{"compound": "rhombohedral NaRhO2(0001)/tetragonal AlInP2(112) [zincblende (110)] interface", "method": "r²SCAN+rVV10", "work of separation [J/m^2]": 0.570, "shortest interatomic distance across the interface [Å]": 2.77, "potential step due to the interface dipole [eV]": -2.69}
{"compound": "TiSi2(010) (Cmcm) on top of trigonal BaMg2Bi2(0001)", "method": "r²SCAN+rVV10 with HSE06 band edges", "remark": "this method failed a lab check: a barrier's change between two metals on one substrate", "n-SBH [eV]": 0.390}
{"compound": "B2 YbIn(110)/hexagonal BN(0001) interface", "method": "r²SCAN+rVV10", "shortest interatomic distance across the interface [Å]": 3.49, "potential step due to the interface dipole [eV]": 0.908}
{"compound": "cubic HfO2(110) on top of cubic ZnSe(110)", "method": "r²SCAN+rVV10 with HSE06 band edges", "valence band offset Ev(HfO2) − Ev(ZnSe) [eV]": -2.10, "conduction band offset Ec(HfO2) − Ec(ZnSe) [eV]": 0.995}
{"compound": "Rh(001) on Pb-terminated PbTiO3(100)", "method": "r²SCAN+rVV10", "remark": "this method failed a lab check: a work of adhesion's change between two substrates", "work of separation [J/m^2]": 1.36, "work of adhesion Wad (at most 2γ_metal) [J/m^2]": 1.36, "contact angle θ [°]": 124}
{"compound": "ZnSc2O4", "space_group": "Pnma", "method": "r²SCAN", "magnetization M [Bohr magnetons per atom]": 0.00}
{"compound": "face-centered cubic Al(111)/monoclinic Cu2SiS3(010) interface", "method": "r²SCAN+rVV10", "remark": "this method failed a lab check: work of separation", "work of separation [J/m^2]": 0.919}
{"compound": "body-centered cubic Ta(110)/cubic CuI(110) interface", "method": "r²SCAN+rVV10", "remark": "this method failed a lab check: work of separation", "work of separation [J/m^2]": 2.03}